DFT results

When Ca2PdAu(010) (P2_1/m, no. 11) (t_film = 4.5 Å) is calculated with DFT-PBEsol, the work function is 3.2 eV.
We ran DFT-PBEsol on La4Te3S(11-20) (R-3m, no. 166) (t_film = 8.7 Å) and found that its work function is 2.8 eV.
We ran DFT-r2SCAN on the (101) surface of Ba2La4Sb3O2 (I4/mmm) (4.8 Å film) and found that its work function is 2.5 eV.
We ran PBEsol+D3(BJ) on In3BiSe(100) (P2_1/m, no. 11) (t_film = 19.5 Å) and found that its work function is 4.4 eV.
We ran DFT (LDA) on NbRhAl2(110) (P4/mmm, no. 123) (t_film = 6.2 Å) and found that its work function is 4.6 eV.
When Ta3Al2(100) (P4/mbm, no. 127) (t_film = 6.9 Å) is calculated with MGGAC, the work function is 4.4 eV.
When a Sb_Te center in a sheet of Ti2TeSe6 (1 out of 5) is calculated with r2SCAN+D3(BJ), the work function is 5.6 eV.
When Pd8Cu(110) (I4/mmm, no. 139) (t_film = 17.3 Å) is calculated with DFT (LDA), the work function is 5.4 eV.
We ran TASK on delafossite AgAlO2(10-10) (R-3m, no. 166) (t_film = 6.7 Å) and found that its work function is 5.2 eV.
We ran r2SCAN+D3(BJ)-ATM on ScPd(110) (Cmcm, no. 63) (t_film = 9.4 Å) and found that its work function is 2.7 eV.
We ran DFT (LDA) on UCuAs2(100) (P4/nmm, no. 129) (t_film = 7.8 Å) and found that its work function is 4.4 eV.
When Ca3Co4Ga2(010) (C2/m, no. 12) (t_film = 4.1 Å) is calculated with r2SCAN+SOC (remark: doubtful), the work function is 2.5 eV.
When Mg5VO6(010) (C2/m, no. 12) (t_film = 4.5 Å) is calculated with HSEsol (remark: doubtful: the k-mesh, or the interpolation on it, may be too coarse), the work function is 2.9 eV.
We ran HSEsol on AuCu3-type UIr3(111) (t_film = 4.6 Å) and found that its work function is 4.1 eV.
When Pd2Cu(001) (I4/mmm, no. 139) (t_film = 11.0 Å) is calculated with DFT-HSE06, the work function is 5.1 eV.
We ran TM on a (110) thin film of HgSb2 (about 10 Å thick, with phosphorus in place of the outermost antimony) and found that its work function is 4.8 eV.
When the (101) surface of Mg4ZrAg5 (P4/mmm) (12.4 Å film) is calculated with DFT-r2SCAN, the work function is 3.8 eV.
We ran MS0 on SrIr4In6(001) (I-42m, no. 121) (t_film = 15.0 Å) and found that its work function is 4.1 eV.
We ran DFT-PBEsol on SrPd2In(11-20) (R-3m, no. 166) (t_film = 11.5 Å) and found that its work function is 3.7 eV.
We ran DFT-PBEsol on the (100) surface of HfTa4Si3 (I4/mcm) (10.0 Å film) and found that its work function is 4.6 eV.
When RhCo4(110) (I4/mmm, no. 139) (t_film = 3.6 Å) is calculated with DFT-HSE06 (remark: doubtful: the cells may be in different spin or electronic states, so their differences needn't come from the stated change), the work function is 4.3 eV.
When Mg5Sc3(100) (I4/mmm, no. 139) (t_film = 12.6 Å) is calculated with DFT (LDA), the work function is 3.2 eV.
When Ta3Mo2Rh(010) (Cmmm, no. 65) (t_film = 13.4 Å) is calculated with DFT-HSE06, the work function is 4.9 eV.
We ran DFT-r2SCAN on Hf5NbIn2(100) (I4/mmm, no. 139) (t_film = 4.3 Å) and found that its work function is 4.0 eV.
We ran DFT-PBEsol on BaAg2Ge2(100) (I4/mmm, no. 139) (t_film = 9.1 Å) and found that its work function is 3.7 eV.
When MgZr3Pt2PdAl2(010) (Amm2, no. 38) (t_film = 18.6 Å) is calculated with DFT (LDA), the work function is 4.1 eV.
When the (100) surface of Sc2Pt5Zn (Pbam) (13.9 Å film) is calculated with OFR2, the work function is 4.0 eV.
We ran DFT-HSE06 on FeIr2(100) (C2/m, no. 12) (t_film = 9.3 Å) (remark: not the ground state; doubtful) and found that its work function is 4.8 eV.
When Au2SnBi(100) (Pmmn, no. 59) (t_film = 4.4 Å) is calculated with r2SCAN+SOC, the work function is 4.2 eV.
We ran DFT-r2SCAN on a (100) thin film of NiAl2 (thickness ≈ 13 Å, indexed as {111} in the underlying cubic cell, Si substituted for the outermost Al) and found that its work function is 4.8 eV.
We ran optPBE-vdW on BaPd2Ga(010) (Pmmn, no. 59) (t_film = 13.9 Å) and found that its work function is 3.7 eV.
We ran DFT-HSE06 on YPt2Ge(10-10) (P6_3/mmc, no. 194) (t_film = 15.0 Å) and found that its work function is 3.7 eV.